| Compound | System | Functional | Remark | Result |
|---|---|---|---|---|
| perovskite SrTiO3 with 1 Hf for Ti in 4 formula units | (001) film at +3% biaxial strain, space group P2 | r2SCAN+rVV10 | not checked against measurements; for one orientation of the dopants | share of O in the valence band edge 0.96; share of Ti in the conduction band edge 0.84; share of Hf in the conduction band edge 0.07; share of O in the conduction band edge 0.06 |
| Si-Si bond breaking by aqueous HF in the presence of acetic acid for silicon modeled as a Si(SiH₃)₂(OH)-SiH₃ cluster | with 3 extra water molecules treated explicitly, 1 mol L⁻¹ preassembled etchant, via an associative pathway | PBE0-D3(BJ)/SMD//B3LYP-D4 | this method missed its lab check | Gibbs energy barrier at 25 °C (largest rise from the reactants or any minimum reached first) 92.5 kJ/mol; log10 of the Eyring rate per bond in s⁻¹ (25 °C, 1 mol/L of preassociated etchant) -3.4 |